{"formula": "BiInCd2O6", "sg": "R3", "xc": "r²SCAN", "enthalpy of formation [eV per atom]": -1.3}
{"formula": "RbN3", "sg": "P4/mmm", "observed": "RbN3 (I4/mcm): bulk modulus 24 GPa", "xc": "GGA-PBEsol", "compression modulus [GPa]": 20}
{"formula": "TaLaCa2O6", "sg": "R-3", "observed": "TaLaCa2O6 (P21/c): static permittivity 23 (ceramic, at microwave frequency)", "xc": "r²SCAN", "static relative permittivity": 29}
{"formula": "Ti6BAs2", "sg": "P-62m", "xc": "r2SCAN+rVV10", "enthalpy of formation [eV per atom]": -0.9}
{"formula": "AlLa4Mg", "sg": "P4/mmm", "xc": "PET-MAD-S 1.6 (machine-learned potential)", "remark": "doubtful: it relaxed to a cell whose proportions differ from the given one's by over 8%", "frequency of the lowest Γ-point optical mode (negative values denote imaginary frequencies) [1/cm]": 47.77}
{"formula": "Zr2WTaC4", "sg": "P2/m", "xc": "GGA-PBEsol", "frequency of the lowest Γ-point optical mode (negative values denote imaginary frequencies) [1/cm]": 101.3, "dimensionless electron–phonon coupling λel-ph": 0.653, "electron mean free path at 300 K [nm]": 4.510}
{"formula": "Ru3Mo", "sg": "P63/mmc", "xc": "r2SCAN+D3(BJ)-ATM", "mean atomic volume [Å^3/atom]": 14}
{"formula": "Li2NaSeCl", "sg": "I4mm", "xc": "GGA-PBEsol", "remark": "doubtful: the cell is unstable against strain in DFT", "elastic stiffness constant C11 [GPa]": 47.87, "elastic stiffness constant C12 [GPa]": 0.55, "elastic stiffness constant C13 [GPa]": -0.39, "elastic stiffness constant C33 [GPa]": 11.55, "elastic stiffness constant C44 [GPa]": -6.64}